decomposition of adsorbed CHCO to adsorbed CH and adsorbed CO on the Mo(111) surface by rev-vdW-DF2 (remark: not checked against measurements) -> reaction energy with each species adsorbed separately 0.27 eV
magnesium oxide in No. 225, defect pair of B on the Mg site and Ti on the Mg site, charge +2, C1 but nearly Cs symmetry, local vibrational mode: the 4th highest of 4 by r2SCAN meta-GGA (remark: its lab check passed, but had no case like this) -> harmonic vibrational wavenumber 758 1/cm, harmonic vibrational frequency with the defect's ¹¹B replaced by ¹⁰B 780 1/cm
α-quartz silica, As interstitial by r2SCAN with HSE06 band edges (remark: a lower state may be missing; a further charge may be stable) -> max. stable charge state q 3 e, lowest stable charge state -3 e
titanium silicon carbide in No. 194, Cu on the Si site by r2SCAN meta-GGA -> q_Bader(Cu) -0.79 e, Cu magnetic moment 0.0 μ_B, V_rel 2.7 Å3, closest Cu-Ti contact 2.74 Å, closest Cu-Si contact 2.83 Å